DFT results

Q: What does ωB97M(2)//PBE0-D3(BJ) give for the gas-phase reaction WO2Br2 + NH3 → WO2Br(NH2) + HBr (remark: not checked against measurements; the barrier from the reactants' complex may be much higher)?
A: The Δ‡H (one step, 298 K, from separated reactants) is 71.6 kJ mol⁻¹.